Simulation summary

Task: estimate the DFT-r2SCAN result for Nb₅W₄Co (space group P4/mmm) (+3% biaxial strain parallel to (100)) (remark: not the ground state; doubtful).
Answer: mean density of states in a window of roughly ±0.2 eV centred on EF 0.728 states/eV per atom, E(ε) − E(0) 34.81 meV/atom and average in-plane stress (tensile positive) 10.67 GPa

Task: estimate the SCAN result for Ba2Ag4CuGe3 (space group P-4m2) (+1.5% biaxial strain in the (001) plane) (remark: doubtful).
Answer: mean density of states in a window of roughly ±0.2 eV centred on EF 0.386 states/eV per atom